Calculations on YGaSi₂O₇ (C2, monoclinic) with r²SCAN yield a transverse elastic wave velocity in the polycrystal of 4.043 km/s and a Debye temperature from elastic constants of 598.6 K.

With GGA-PBEsol, we obtain for CaMg₂Te₃ (Cmcm, orthorhombic) a transverse elastic wave velocity in the polycrystal of 1.562 km/s and a Debye temperature from elastic constants of 162.7 K.

Calculations on WAlO4 (Cmmm) with GGA-PBEsol yield a transverse elastic wave velocity in the polycrystal of 4.329 km/s and a Debye temperature from elastic constants of 666.4 K.

Calculations on Cd₂HgZnS₃Se (Pm, monoclinic) with Stillinger-Weber (force field) yield a transverse elastic wave velocity in the polycrystal of 2.416 km/s and a Debye temperature from elastic constants of 276.8 K.